Simulation summary

Crystal	Space group	Case	Functional	Largest atomic spin magnetic moment [μ_B]
W2S3Te	P3m1, trigonal	neutral sulfur vacancy defect (site 3 of 3), supercell of 24 atoms	LDA	0.003